* AgCuF8 in Imm2: PBE atomic volume 13.7 Å³ per atom
* DyIr2Si in I4_1/amd: PBE atomic volume 18.0 Å³ per atom